Relaxed structures from a DFT study of the reaction O-H* + Ti(C5Me5)(OMe)3 → O-Ti(OMe)3* + C5Me5H (first ligand exchange) on α-cristobalite SiO2(101) with 4.9 single silanols per nm²

They can include metastable forms, forms that only their symmetry keeps from distorting, and reference structures, such as a clean host or a free molecule. Many lattices were held, and may come from another functional. Learned potentials proposed many of the starting structures, and made any amorphous part.

A slab (13 C, 40 H, 67 O, 32 Si and 1 Ti atoms), relaxed in r2SCAN+rVV10 with the first 40 atoms held:
153
Lattice="12.8567 0 0 -2.0524 12.6918 0 0 0 27.5" pbc="T T F"
H 7.08 2.814 6
H 3.353 5.987 6
H -0.375 9.16 6
H 8.755 12.333 6
H 1.73 0.184 6.474
H 10.859 3.357 6.474
H 7.132 6.53 6.474
H 3.405 9.703 6.474
O 5.86 1.102 7.332
O 2.133 4.275 7.332
O 11.262 7.448 7.332
O 7.535 10.621 7.332
Si 6.589 2.542 7.355
Si 2.862 5.715 7.355
Si -0.866 8.888 7.355
Si 8.264 12.061 7.355
Si 2.254 0.294 7.843
O 9.266 0.518 7.774
Si 11.383 3.467 7.843
O 5.539 3.691 7.774
Si 7.656 6.64 7.843
O 1.812 6.864 7.774
Si 3.929 9.813 7.843
O 10.942 10.037 7.774
O 0 2.816 7.898
O 9.129 5.989 7.898
O 5.402 9.162 7.898
O 1.675 12.335 7.898
Si 5.232 0.017 8.345
O 2.383 1.84 8.29
Si 1.505 3.19 8.345
O 11.512 5.013 8.29
Si 10.634 6.363 8.345
O 7.785 8.186 8.29
Si 6.907 9.536 8.345
O 4.058 11.358 8.29
O 7.806 2.577 8.414
O 4.078 5.75 8.414
O 0.351 8.923 8.414
O 9.48 12.096 8.414
Si 1.643 8.065 8.847
Si 9.108 1.72 8.856
O 10.41 2.675 8.867
Si 5.379 4.898 8.861
O 6.685 5.847 8.865
O 2.955 9.011 8.87
Si 10.779 11.238 8.852
O -0.774 12.193 8.867
O 5.262 0.631 9.836
O 1.536 3.819 9.831
O 10.681 6.998 9.822
O 6.947 10.151 9.837
O 1.371 7.484 10.33
O 10.56 10.663 10.343
O 8.927 1.16 10.364
O 5.187 4.392 10.387
O 0.081 2.128 11.225
O 9.203 5.325 11.215
O 5.478 8.487 11.247
Si 4.598 0.366 11.281
Si 0.865 3.546 11.267
Si 9.995 6.739 11.252
Si 6.296 9.889 11.286
O 1.741 11.653 11.253
O 3.608 1.601 11.607
O -0.162 4.744 11.61
O 8.976 7.946 11.566
O 5.298 11.117 11.62
Si 9.397 1.375 11.901
Si 5.635 4.587 11.937
Si 1.876 7.661 11.851
Si 11.065 10.845 11.871
O 3.347 7.011 11.991
O -0.325 10.207 12.052
O 10.865 0.766 12.169
O 7.113 3.986 12.175
O 9.484 2.938 12.297
O 2.044 9.21 12.276
O -1.669 12.408 12.27
O 5.763 0.361 12.403
Si 12.427 1.102 12.382
O 2.011 3.546 12.409
Si 8.669 4.328 12.384
O 5.712 6.138 12.411
O 11.142 6.737 12.391
Si 4.838 7.5 12.364
O 7.438 9.859 12.427
Si 1.209 10.601 12.381
Si 3.354 2.712 12.757
O 4.595 3.748 12.85
Si -0.402 5.868 12.753
O 0.866 6.872 12.842
Si 8.79 9.025 12.765
O 10.018 10.077 12.83
Si 5.058 12.248 12.757
O 8.346 0.591 12.851
O -0.175 1.796 13.838
O 8.902 5.05 13.831
O 4.881 8.331 13.776
O 1.401 11.255 13.836
H 4.993 10.457 14.07
H 0.736 1.734 14.164
O 3.034 1.985 14.176
O -0.743 5.144 14.173
H 9.817 5.062 14.15
H 8.561 7.301 14.165
O 8.674 8.26 14.185
H 4.059 8.535 14.245
O 4.91 11.421 14.169
H -0.426 4.239 14.285
H 3.597 1.238 14.429
H 2.095 10.867 14.447
H 7.52 11.604 14.821
H 5.396 2.723 15.131
H 7.093 9.908 15.103
O 5.903 0.746 15.378
H 8.725 1.267 15.495
O 3.147 10.231 15.526
C 7.382 10.84 15.589
H 1.52 8.967 15.658
C 5.816 2.055 15.89
H 8.36 10.654 16.051
H 6.807 2.436 16.159
H 0.925 11.797 16.214
H 5.554 8.538 16.289
C 2.36 9.317 16.272
Ti 4.056 11.815 16.263
H 3.342 0.81 16.541
C 8.984 1.071 16.541
H 10.064 0.891 16.573
H 2.956 8.442 16.563
C 6.398 11.252 16.625
H 5.179 2.094 16.785
C 1.317 12.49 16.969
H 8.785 1.976 17.116
C 6.2 12.581 17.089
H 1.96 9.778 17.182
C 5.651 8.883 17.323
C 5.622 10.372 17.427
O 2.615 12.152 17.389
H 6.606 8.497 17.695
H 0.644 12.476 17.835
H 4.859 8.42 17.914
C 5.296 12.527 18.181
C 4.94 11.157 18.39
H 7.175 1.932 18.627
C 6.867 0.964 19.026
H 5.776 0.958 19.1
H 3.716 9.653 19.317
C 4.053 10.677 19.485
H 3.168 11.313 19.569
H 7.266 0.881 20.044
H 4.578 10.7 20.447

A slab (13 C, 40 H, 67 O, 32 Si and 1 Ti atoms), relaxed in r2SCAN+rVV10 with the first 40 atoms held:
153
Lattice="12.8567 0 0 -2.0524 12.6918 0 0 0 27.5" pbc="T T F"
H 7.08 2.814 6
H 3.353 5.987 6
H -0.375 9.16 6
H 8.755 12.333 6
H 1.73 0.184 6.474
H 10.859 3.357 6.474
H 7.132 6.53 6.474
H 3.405 9.703 6.474
O 5.86 1.102 7.332
O 2.133 4.275 7.332
O 11.262 7.448 7.332
O 7.535 10.621 7.332
Si 6.589 2.542 7.355
Si 2.862 5.715 7.355
Si -0.866 8.888 7.355
Si 8.264 12.061 7.355
Si 2.254 0.294 7.843
O 9.266 0.518 7.774
Si 11.383 3.467 7.843
O 5.539 3.691 7.774
Si 7.656 6.64 7.843
O 1.812 6.864 7.774
Si 3.929 9.813 7.843
O 10.942 10.037 7.774
O 0 2.816 7.898
O 9.129 5.989 7.898
O 5.402 9.162 7.898
O 1.675 12.335 7.898
Si 5.232 0.017 8.345
O 2.383 1.84 8.29
Si 1.505 3.19 8.345
O 11.512 5.013 8.29
Si 10.634 6.363 8.345
O 7.785 8.186 8.29
Si 6.907 9.536 8.345
O 4.058 11.358 8.29
O 7.806 2.577 8.414
O 4.078 5.75 8.414
O 0.351 8.923 8.414
O 9.48 12.096 8.414
Si 9.111 1.721 8.848
Si 1.644 8.065 8.849
Si 10.777 11.238 8.844
O 10.408 2.681 8.866
Si 5.378 4.894 8.856
O 6.682 5.848 8.866
O 2.956 9.012 8.87
O -0.773 12.19 8.869
O 5.262 0.635 9.835
O 1.554 3.829 9.825
O 10.685 6.999 9.823
O 6.91 10.137 9.853
O 8.963 1.134 10.345
O 1.378 7.491 10.335
O 10.532 10.654 10.326
O 5.198 4.342 10.366
O 0.14 2.104 11.207
O 9.224 5.323 11.22
Si 4.649 0.35 11.301
Si 0.905 3.531 11.265
Si 10.024 6.73 11.262
O 5.505 8.486 11.337
Si 6.316 9.891 11.337
O 1.852 11.604 11.276
O -0.142 4.708 11.622
O 9.007 7.931 11.603
O 3.607 1.536 11.653
O 5.321 11.094 11.747
Si 1.929 7.626 11.847
Si -1.74 10.819 11.824
Si 9.466 1.358 11.867
Si 5.677 4.512 11.905
O 3.398 6.968 11.923
O -0.275 10.157 11.901
O 10.933 0.737 12.143
O 7.159 3.901 12.122
O 9.571 2.928 12.239
O -1.591 12.376 12.231
O 2.089 9.17 12.31
Si 1.229 10.549 12.346
O 5.832 0.4 12.397
Si 12.497 1.066 12.352
O 2.055 3.531 12.4
Si 8.706 4.285 12.355
O 5.77 6.06 12.368
O 11.184 6.716 12.39
Si 4.884 7.412 12.382
O 7.51 9.883 12.434
O 8.419 0.609 12.831
Si 3.379 2.678 12.781
O 4.651 3.681 12.838
Si -0.362 5.845 12.753
O 0.92 6.827 12.836
Si 8.853 9.043 12.772
O 10.105 10.062 12.83
Si 5.108 12.273 12.846
O -0.095 1.734 13.822
O 8.894 4.956 13.832
O 1.231 11.197 13.82
O 4.916 8.001 13.897
H 0.826 1.691 14.129
H 9.811 5.031 14.139
H 4.491 8.851 14.068
O 3.041 2.023 14.226
O -0.71 5.131 14.18
H 8.439 7.425 14.247
O 8.772 8.329 14.226
H -0.364 4.238 14.302
O 4.953 11.704 14.333
H 6.558 2.101 14.39
H 1.943 10.931 14.442
H 3.694 1.4 14.611
H 7.271 11.835 14.681
H 9.219 2.059 14.836
C 6.011 2.031 15.338
H 6.523 9.219 15.337
O 5.266 0.818 15.398
H 10.821 1.7 15.442
H 5.322 2.878 15.401
H 9.607 12.246 15.379
H 9.193 10.537 15.569
C 9.774 1.807 15.746
O 2.99 10.505 15.725
C 7.492 11.89 15.749
C 8.986 11.543 15.939
Ti 4.062 11.975 15.995
H 6.726 2.101 16.168
C 9.255 0.552 16.343
H 9.697 2.657 16.427
H 2.252 8.731 16.443
C 6.668 9.481 16.387
H 1.088 10.077 16.403
C 2.129 9.806 16.61
C 6.666 10.95 16.585
H 7.638 9.055 16.67
H 5.897 8.984 16.981
H 9.262 11.596 16.997
C 8.531 0.391 17.481
H 4.243 1.213 17.672
H 2.366 10.047 17.651
C 6.167 11.645 17.653
O 3.471 12.295 17.705
H 8.473 2.422 18.178
C 4.547 0.383 18.326
C 8.143 1.427 18.48
H 1.607 12.468 18.548
H 7.06 1.455 18.628
H 5.124 10.124 18.773
C 5.675 11.053 18.934
H 4.92 0.793 19.274
H 8.589 1.209 19.458
H 5.026 11.737 19.478
H 6.539 10.816 19.569

A slab (13 C, 40 H, 67 O, 32 Si and 1 Ti atoms), relaxed in r2SCAN+rVV10 with the first 40 atoms held:
153
Lattice="12.8567 0 0 -2.0524 12.6918 0 0 0 27.5" pbc="T T F"
H 7.08 2.814 6
H 3.353 5.987 6
H -0.375 9.16 6
H 8.755 12.333 6
H 1.73 0.184 6.474
H 10.859 3.357 6.474
H 7.132 6.53 6.474
H 3.405 9.703 6.474
O 5.86 1.102 7.332
O 2.133 4.275 7.332
O 11.262 7.448 7.332
O 7.535 10.621 7.332
Si 6.589 2.542 7.355
Si 2.862 5.715 7.355
Si -0.866 8.888 7.355
Si 8.264 12.061 7.355
Si 2.254 0.295 7.843
O 9.267 0.518 7.773
Si 11.383 3.467 7.843
O 5.539 3.691 7.773
Si 7.656 6.64 7.843
O 1.812 6.864 7.773
Si 3.929 9.813 7.843
O 10.941 10.037 7.773
O 0 2.816 7.898
O 9.129 5.989 7.898
O 5.402 9.162 7.898
O 1.675 12.335 7.898
Si 5.232 0.017 8.345
O 2.383 1.84 8.29
Si 1.505 3.19 8.345
O 11.512 5.013 8.29
Si 10.634 6.363 8.345
O 7.785 8.186 8.29
Si 6.907 9.536 8.345
O 4.058 11.358 8.29
O 7.806 2.577 8.414
O 4.078 5.75 8.414
O 0.351 8.923 8.414
O 9.481 12.096 8.414
Si 9.11 1.721 8.848
Si 5.379 4.891 8.848
Si 10.773 11.237 8.848
O 10.409 2.68 8.864
O 6.68 5.849 8.865
Si 1.651 8.065 8.856
O 2.954 9.02 8.866
O -0.773 12.185 8.869
O 1.544 3.842 9.816
O 10.682 7.013 9.819
O 6.917 10.171 9.829
O 5.237 0.619 9.85
O 8.951 1.151 10.349
O 5.205 4.284 10.335
O 10.491 10.667 10.332
O 1.465 7.494 10.359
O 0.157 2.115 11.216
O 9.201 5.351 11.2
Si 4.613 0.387 11.325
Si 0.893 3.558 11.257
Si 10.006 6.755 11.253
O 5.463 8.56 11.3
Si 6.278 9.96 11.295
O 1.771 11.666 11.335
O -0.164 4.734 11.597
O 8.991 7.958 11.596
O 5.307 11.195 11.65
O 3.616 1.613 11.68
Si 11.057 10.822 11.838
Si 9.458 1.388 11.869
Si 5.698 4.529 11.857
Si 1.941 7.675 11.898
O -0.338 10.152 11.892
O 10.922 0.762 12.125
O 7.167 3.907 12.126
O 3.417 7.065 12.13
O 9.587 2.96 12.227
O 5.824 6.103 12.174
Si 8.711 4.309 12.344
O 2.034 9.229 12.331
O -1.633 12.376 12.256
O 5.786 0.407 12.444
Si 12.482 1.086 12.359
O 2.05 3.609 12.38
O 11.159 6.738 12.39
Si 4.962 7.456 12.379
O 7.465 9.952 12.395
Si 1.143 10.585 12.374
Si -0.379 5.865 12.737
O 8.4 0.661 12.837
Si 3.378 2.776 12.788
O 4.654 3.777 12.835
O 0.896 6.854 12.833
Si 8.768 9.07 12.753
O 10.053 10.05 12.85
Si 5.107 12.313 12.813
O -0.122 1.777 13.819
O 8.933 5.002 13.811
O 5.159 8.013 13.892
O 1.05 11.2 13.858
H 0.797 1.747 14.128
H 9.849 4.981 14.128
H 6.064 8.235 14.149
O 3.026 2.182 14.249
O -0.726 5.136 14.158
H 8.692 7.399 14.235
O 8.433 8.327 14.166
H -0.392 4.236 14.265
O 5.053 11.678 14.291
H 6.112 2.16 14.363
H 1.768 11.056 14.521
H 4.201 11.391 14.677
H 3.711 1.707 14.779
H 2.786 8.899 15.22
C 6.075 1.987 15.442
H -0.311 12.543 15.443
O 4.986 1.121 15.744
O 2.872 10.903 15.712
H 7.023 1.541 15.758
H 5.931 2.95 15.944
H 4.305 9.433 15.955
C 3.218 9.549 15.986
H 1.471 1.406 16.249
H 0.247 10.121 16.229
C 1.547 0.33 16.409
H 6.394 11.829 16.694
H -1.485 12.665 16.749
Ti 2.884 12.377 16.908
H 3.155 2.736 17.027
H 2.849 9.241 16.968
C 0.223 10.158 17.322
C 2.595 0.012 17.424
O 4.56 12.27 17.484
H -0.832 10.146 17.616
H 0.679 9.244 17.704
C 5.917 11.983 17.668
C 0.885 11.388 17.846
C 3.306 2.421 18.062
H 8.461 0.121 18.186
C 3.367 0.935 18.179
H 6.033 11.076 18.273
H 4.223 2.892 18.423
H 2.477 2.824 18.655
C 1.873 11.494 18.862
C 4.199 0.189 19.062
H 2.204 9.404 19.255
C 2.518 10.382 19.625
H 3.611 10.424 19.57
H 5.569 1.702 19.748
C 5.162 0.737 20.061
H 6.003 0.058 20.214
H 2.248 10.432 20.685
H 4.677 0.887 21.033

A slab (13 C, 40 H, 67 O, 32 Si and 1 Ti atoms), relaxed in r2SCAN+rVV10 with the first 40 atoms held:
153
Lattice="12.8567 0 0 -2.0524 12.6918 0 0 0 27.5" pbc="T T F"
H 7.08 2.814 6
H 3.353 5.987 6
H -0.375 9.16 6
H 8.755 12.333 6
H 1.73 0.184 6.474
H 10.859 3.357 6.474
H 7.132 6.53 6.474
H 3.405 9.703 6.474
O 5.86 1.102 7.332
O 2.133 4.275 7.332
O 11.262 7.448 7.332
O 7.535 10.621 7.332
Si 6.589 2.542 7.355
Si 2.862 5.715 7.355
Si -0.866 8.888 7.355
Si 8.264 12.061 7.355
Si 2.254 0.295 7.843
O 9.267 0.518 7.773
Si 11.383 3.467 7.843
O 5.539 3.691 7.773
Si 7.656 6.64 7.843
O 1.812 6.864 7.773
Si 3.929 9.813 7.843
O 10.941 10.037 7.773
O 0 2.816 7.898
O 9.129 5.989 7.898
O 5.402 9.162 7.898
O 1.675 12.335 7.898
Si 5.232 0.017 8.345
O 2.383 1.84 8.29
Si 1.505 3.19 8.345
O 11.512 5.013 8.29
Si 10.634 6.363 8.345
O 7.785 8.186 8.29
Si 6.907 9.536 8.345
O 4.058 11.358 8.29
O 7.806 2.577 8.414
O 4.078 5.75 8.414
O 0.351 8.923 8.414
O 9.481 12.096 8.414
Si 5.38 4.894 8.848
Si 9.108 1.721 8.851
O 10.408 2.677 8.865
O 6.681 5.851 8.865
Si 1.65 8.066 8.856
O 2.955 9.019 8.865
Si 10.778 11.236 8.853
O -0.775 12.191 8.867
O 5.239 0.64 9.831
O 1.529 3.814 9.834
O 10.674 7.009 9.819
O 6.91 10.183 9.824
O 5.205 4.307 10.341
O 10.55 10.658 10.344
O 8.931 1.157 10.357
O 1.45 7.502 10.358
O 9.19 5.357 11.218
Si 4.563 0.405 11.277
O 0.064 2.153 11.255
Si 0.858 3.566 11.276
Si 9.989 6.767 11.251
O 5.432 8.558 11.259
Si 6.247 9.958 11.275
O 1.713 11.69 11.277
O 3.575 1.645 11.592
O -0.157 4.782 11.602
O 8.97 7.974 11.57
O 5.259 11.188 11.626
Si 9.406 1.393 11.888
Si 5.674 4.549 11.87
Si 1.923 7.706 11.896
Si 11.053 10.845 11.874
O 3.393 7.077 12.124
O -0.338 10.208 12.057
O 10.858 0.754 12.17
O 7.142 3.936 12.151
O 5.795 6.122 12.213
O 9.54 2.96 12.253
O 2.047 9.265 12.299
O -1.679 12.409 12.259
O 5.731 0.431 12.393
Si 12.418 1.103 12.392
O 2.002 3.575 12.423
Si 8.688 4.326 12.368
O 11.138 6.77 12.391
Si 4.932 7.48 12.369
O 7.421 9.947 12.386
Si 1.184 10.636 12.406
Si -0.394 5.908 12.743
Si 8.736 9.076 12.736
O 8.327 0.661 12.847
Si 3.361 2.758 12.753
O 4.609 3.788 12.815
O 0.873 6.908 12.84
O 10.006 10.072 12.842
Si 5.031 12.329 12.758
O 8.923 5.019 13.831
O -0.195 1.768 13.862
O 5.129 8.116 13.855
O 1.3 11.311 13.858
O 8.394 8.315 14.138
H 0.705 1.678 14.209
O 3.096 2.064 14.196
H 9.838 4.99 14.152
O -0.754 5.184 14.161
H 8.69 7.399 14.223
H 6.045 8.189 14.161
O 4.898 11.606 14.217
H -0.359 4.319 14.324
H 4.382 10.782 14.293
H 3.784 1.47 14.534
H 2.025 11.113 14.51
H 7.6 12.188 14.729
H 7.185 10.49 14.969
H 6.967 3.005 15.247
O 5.974 1.197 15.344
H 5.201 3.107 15.276
H 9.04 1.673 15.478
C 7.49 11.403 15.479
C 6.061 2.565 15.681
O 3.11 10.816 15.727
H 8.482 11.22 15.913
H 1.58 9.459 15.979
H 5.27 9.091 16.215
Ti 4.157 12.342 16.339
H 1.181 12.603 16.258
C 9.092 1.608 16.57
C 2.388 9.924 16.557
C 6.532 11.776 16.556
H 3.598 1.563 16.815
H 10.154 1.581 16.84
H 6.08 2.711 16.769
H 3.041 9.128 16.93
H 8.67 2.526 16.98
C 8.395 0.39 17.081
C 3.594 0.505 17.111
H 6.806 8.999 17.075
C 5.781 9.38 17.14
C 5.788 10.859 17.348
H 1.955 10.452 17.414
O 4.868 0.105 17.548
H 2.875 0.387 17.932
H 5.287 8.862 17.964
C 7.547 0.282 18.214
C 5.148 11.596 18.377
H 7.42 2.355 18.769
C 7.127 1.371 19.14
H 6.042 1.366 19.28
H 3.96 10.05 19.285
C 4.308 11.065 19.487
H 3.43 11.696 19.641
H 7.591 1.24 20.124
H 4.876 11.041 20.425

A slab (13 C, 40 H, 67 O, 32 Si and 1 Ti atoms), relaxed in r2SCAN+rVV10 with the first 40 atoms held:
153
Lattice="12.8567 0 0 -2.0524 12.6918 0 0 0 27.5" pbc="T T F"
H 7.08 2.814 6
H 3.353 5.987 6
H -0.375 9.16 6
H 8.755 12.333 6
H 1.73 0.184 6.474
H 10.859 3.357 6.474
H 7.132 6.53 6.474
H 3.405 9.703 6.474
O 5.86 1.102 7.332
O 2.133 4.275 7.332
O 11.262 7.448 7.332
O 7.535 10.621 7.332
Si 6.589 2.542 7.355
Si 2.862 5.715 7.355
Si -0.866 8.888 7.355
Si 8.264 12.061 7.355
Si 2.254 0.295 7.843
O 9.267 0.518 7.773
Si 11.383 3.467 7.843
O 5.539 3.691 7.773
Si 7.656 6.64 7.843
O 1.812 6.864 7.773
Si 3.929 9.813 7.843
O 10.941 10.037 7.773
O 0 2.816 7.898
O 9.129 5.989 7.898
O 5.402 9.162 7.898
O 1.675 12.335 7.898
Si 5.232 0.017 8.345
O 2.383 1.84 8.29
Si 1.505 3.19 8.345
O 11.512 5.013 8.29
Si 10.634 6.363 8.345
O 7.785 8.186 8.29
Si 6.907 9.536 8.345
O 4.058 11.358 8.29
O 7.806 2.577 8.414
O 4.078 5.75 8.414
O 0.351 8.923 8.414
O 9.481 12.096 8.414
Si 9.107 1.722 8.85
O 10.409 2.678 8.864
Si 5.378 4.891 8.852
O 6.68 5.847 8.866
Si 1.649 8.064 8.854
O 2.954 9.018 8.867
Si 10.781 11.238 8.855
O -0.774 12.195 8.865
O 5.255 0.656 9.824
O 1.529 3.831 9.825
O 10.658 7.011 9.821
O 6.905 10.156 9.836
O 5.183 4.301 10.343
O 1.434 7.49 10.349
O 8.927 1.156 10.351
O 10.594 10.673 10.359
O 0.054 2.176 11.236
O 9.151 5.382 11.224
O 1.725 11.678 11.223
Si 4.571 0.401 11.257
Si 0.847 3.59 11.26
Si 9.964 6.784 11.253
O 5.434 8.554 11.322
Si 6.234 9.962 11.292
O 3.548 1.615 11.576
O -0.171 4.8 11.585
O 8.965 8.007 11.575
O 5.251 11.204 11.596
Si 9.382 1.4 11.886
Si 5.643 4.533 11.879
Si 1.908 7.69 11.887
Si 11.055 10.888 11.899
O 7.116 3.928 12.146
O 3.37 7.056 12.112
O 10.846 0.779 12.168
O 9.516 2.972 12.238
O 5.756 6.099 12.232
O -0.332 10.281 12.163
O 2.033 9.256 12.265
O -1.69 12.456 12.276
O 5.706 0.416 12.404
Si 12.396 1.147 12.385
O 1.999 3.596 12.399
Si 8.659 4.333 12.365
O 11.115 6.776 12.391
Si 4.903 7.464 12.408
O 7.41 9.975 12.407
Si 1.222 10.645 12.377
Si 3.327 2.73 12.731
Si -0.418 5.913 12.739
Si 8.731 9.105 12.748
O 8.31 0.654 12.829
O 4.59 3.739 12.825
O 0.847 6.915 12.837
O 9.996 10.112 12.846
Si 5.017 12.302 12.777
O -0.217 1.841 13.846
O 8.89 5.023 13.83
O 1.473 11.348 13.831
O 5.03 8.038 13.915
O 3.006 1.983 14.148
O -0.774 5.167 14.146
H 3.318 1.072 14.235
H 0.698 1.807 14.165
H 6.288 2.22 14.232
H 9.805 4.998 14.151
H 8.671 7.419 14.224
H 5.899 8.32 14.222
O 8.429 8.352 14.159
H 2.376 11.285 14.177
O 4.772 11.601 14.202
H -0.429 4.274 14.268
H 8.14 11.995 14.311
H 5.549 11.63 14.843
C 6.466 2.595 15.245
H 6.839 3.623 15.169
C 8.062 11.712 15.367
H 8.319 10.652 15.468
H 5.512 2.61 15.785
O 6.746 11.932 15.841
O 7.411 1.792 15.889
H 8.785 12.303 15.941
H 4.852 0.367 16.143
H 9.709 3.066 16.212
H 11.215 2.121 16.257
H 4.526 10.035 16.466
H 2.76 11.327 16.482
C 10.385 2.498 16.867
C 2.809 12.313 16.945
Ti 8.162 0.598 16.988
H 6.061 9.735 17.269
C 5.034 10.071 17.433
O 9.711 1.427 17.488
H 1.892 12.449 17.527
H 10.79 3.173 17.63
C 4.02 12.435 17.814
H 4.834 2.176 17.949
C 5.003 11.435 18.035
H 4.547 9.342 18.091
H 6.263 3.042 18.512
C 6.426 0.887 18.589
C 5.643 2.157 18.681
H 7.592 10.577 18.667
C 5.971 11.963 18.939
C 7.62 0.588 19.298
C 7.201 11.268 19.419
H 5.189 2.265 19.673
H 7.992 11.984 19.657
H 9.409 1.487 20.065
C 8.332 1.491 20.247
H 7.982 2.521 20.153
H 7.002 10.683 20.325
H 8.165 1.178 21.284

A slab (13 C, 40 H, 67 O, 32 Si and 1 Ti atoms), relaxed in r2SCAN+rVV10 with the first 40 atoms held:
153
Lattice="12.8567 0 0 -2.0524 12.6918 0 0 0 27.5" pbc="T T F"
H 7.08 2.814 6
H 3.353 5.987 6
H -0.375 9.16 6
H 8.755 12.333 6
H 1.73 0.184 6.474
H 10.859 3.357 6.474
H 7.132 6.53 6.474
H 3.405 9.703 6.474
O 5.86 1.102 7.332
O 2.133 4.275 7.332
O 11.262 7.448 7.332
O 7.535 10.621 7.332
Si 6.589 2.542 7.355
Si 2.862 5.715 7.355
Si -0.866 8.888 7.355
Si 8.264 12.061 7.355
Si 2.254 0.294 7.843
O 9.266 0.518 7.774
Si 11.383 3.467 7.843
O 5.539 3.691 7.774
Si 7.656 6.64 7.843
O 1.812 6.864 7.774
Si 3.929 9.813 7.843
O 10.942 10.037 7.774
O 0 2.816 7.898
O 9.129 5.989 7.898
O 5.402 9.162 7.898
O 1.675 12.335 7.898
Si 5.232 0.017 8.345
O 2.383 1.84 8.29
Si 1.505 3.19 8.345
O 11.512 5.013 8.29
Si 10.634 6.363 8.345
O 7.785 8.186 8.29
Si 6.907 9.536 8.345
O 4.058 11.358 8.29
O 7.806 2.577 8.414
O 4.078 5.75 8.414
O 0.351 8.923 8.414
O 9.48 12.096 8.414
Si 9.11 1.721 8.849
Si 5.379 4.892 8.849
Si 10.773 11.237 8.849
O 10.409 2.679 8.865
O 6.68 5.85 8.866
Si 1.65 8.065 8.856
O 2.954 9.02 8.867
O -0.773 12.185 8.869
O 5.237 0.619 9.85
O 1.547 3.843 9.816
O 10.679 7.013 9.82
O 6.921 10.169 9.83
O 5.205 4.287 10.337
O 10.494 10.669 10.333
O 8.947 1.152 10.351
O 1.459 7.492 10.357
O 0.158 2.109 11.207
O 9.206 5.343 11.201
Si 4.614 0.383 11.325
Si 0.893 3.553 11.254
Si 10.007 6.75 11.255
O 5.466 8.554 11.299
Si 6.281 9.955 11.295
O 1.774 11.661 11.332
O -0.166 4.726 11.596
O 8.989 7.95 11.604
O 5.307 11.188 11.648
O 3.615 1.607 11.681
Si 11.059 10.822 11.84
Si 9.453 1.383 11.872
Si 5.698 4.528 11.859
Si 1.939 7.668 11.895
O -0.335 10.154 11.897
O 10.92 0.758 12.121
O 7.166 3.906 12.127
O 3.415 7.055 12.117
O 9.582 2.954 12.236
O 5.823 6.101 12.184
Si 8.711 4.306 12.347
O 2.035 9.222 12.331
O -1.634 12.376 12.263
O 5.787 0.403 12.443
Si 12.479 1.085 12.353
O 2.048 3.602 12.379
O 11.162 6.733 12.39
Si 4.957 7.453 12.377
O 7.466 9.944 12.398
Si 1.149 10.58 12.374
Si -0.378 5.857 12.736
O 8.399 0.65 12.839
Si 3.378 2.771 12.788
O 4.654 3.772 12.834
O 0.898 6.846 12.831
Si 8.77 9.066 12.758
O 10.054 10.048 12.849
Si 5.104 12.304 12.814
O -0.128 1.789 13.809
O 8.931 5.003 13.811
O 5.129 8.017 13.889
O 1.07 11.198 13.858
H 0.793 1.766 14.114
H 9.847 4.986 14.128
O 3.026 2.182 14.25
H -0.406 4.218 14.25
O -0.722 5.126 14.157
H 8.674 7.393 14.234
H 6.02 8.283 14.154
O 8.447 8.331 14.177
O 5.046 11.661 14.287
H 6.079 2.152 14.381
H 1.775 11.028 14.529
H 4.198 11.38 14.683
H 3.707 1.706 14.784
H 2.994 8.901 15.181
H -0.303 12.556 15.354
C 6.078 1.931 15.452
H 7.013 1.424 15.706
O 2.859 10.882 15.74
O 4.956 1.108 15.76
H 6.002 2.877 16
C 3.24 9.542 16.032
H 1.423 1.397 16.184
H 4.321 9.49 16.196
H 0.22 10.097 16.181
C 1.516 0.32 16.322
H -1.517 12.628 16.626
H 2.721 9.172 16.922
Ti 2.826 12.364 16.925
H 3.082 2.73 16.986
C 0.153 10.151 17.272
C 2.537 0.003 17.363
H -0.914 10.157 17.522
O 4.481 12.279 17.57
H 0.58 9.237 17.686
H 6.484 11.915 17.654
C 0.807 11.38 17.807
C 3.228 2.415 18.021
C 3.281 0.93 18.142
C 5.662 12.221 18.31
H 4.147 2.881 18.385
H 2.4 2.823 18.613
H 7.948 0.512 18.735
C 1.759 11.491 18.855
C 4.079 0.188 19.057
H 5.577 11.498 19.13
H 2.083 9.402 19.247
C 2.371 10.377 19.641
H 3.465 10.421 19.642
H 5.556 1.616 19.716
C 4.99 0.759 20.093
H 5.708 0.016 20.445
H 2.048 10.416 20.688
H 4.422 1.106 20.964
